{"formula": "Ti2N", "sg": "No. 136", "case": "Ar interstitial defect, in equilibrium with argon at 1 bar, assuming no compound precipitates", "xc": "r²SCAN", "remark": "not checked against measurements", "log₁₀ c_eq (dissolved Ar atoms per host atom, T = 100 °C)": -116.2, "log₁₀ c_eq (dissolved Ar atoms per host atom, T = 400 °C)": -67.4, "log₁₀ c_eq (dissolved Ar atoms per host atom, T = 800 °C)": -44.8}
{"formula": "Ni3Si", "sg": "No. 221", "case": "Ar interstitial defect, kick-out configuration with Ar on the Si site, P_Ar = 1 bar, in the absence of compound formation", "xc": "r²SCAN+rVV10 on rescaled r²SCAN geometries", "remark": "not checked against measurements; the lowest interstitial has a host atom off its site, which may take a high barrier to reach; in the undisturbed crystal it would dissolve less, bind to vacancies more strongly and perhaps move faster; the small cell strains the interstitial, raising its energy", "log₁₀ c_eq (dissolved Ar atoms per host atom, T = 100 °C)": -166.1, "log₁₀ c_eq (dissolved Ar atoms per host atom, T = 400 °C)": -94.5, "log₁₀ c_eq (dissolved Ar atoms per host atom, T = 800 °C)": -61.3}